Calculated properties

CH3CH2I* → C2H5* + I* on Mo(110), 1.1 C6H5CH3 per nm² precoverage (1.75 nm² cell) was studied in rev-vdW-DF2 (remark: this method missed its lab check on clean surfaces' barriers; any barrier to entering the layer is left out; further bonds break past the saddle), where its E_TS − E(gas-phase reactant) equals -1.18 eV. Within rev-vdW-DF2, the reaction Rh(MeCp)(chd)* → Rh(cyclo[CH2CHCHCHCHCH])(MeCp)* + H* on Rh(111) precovered with 10.2 H per nm² (1.57 nm² cell, chd: 1,3-cyclohexadiene) (remark: this method missed its lab check on clean surfaces' barriers; any barrier to entering the layer is left out) is found to have an E_TS − E(gas-phase reactant) of -0.47 eV. the reaction Ru(acac)2(CO)2* → Ru(acac)(CO)2* + acac* on Ru(0001) precovered with 5.0 O per nm² (1.59 nm² cell, acac: acetylacetonate) was studied in optB88-vdW//rev-vdW-DF2 (remark: the same calculation in rev-vdW-DF2 missed its lab check on clean surfaces' barriers; a lower path may have been missed; any barrier to entering the layer is left out; DFT didn't follow the whole path), where its E_TS − E(gas-phase reactant) equals -1.88 eV.